DFT results

At the DFT-HSE06 level, Pb2SSe in P4/nmm shows an enthalpy of formation of -0.58 eV per atom.